Simulation summary

When MgIn2SnAs4 [No. 121] is calculated with r²SCAN, the mean electron mass is 0.05 m_e.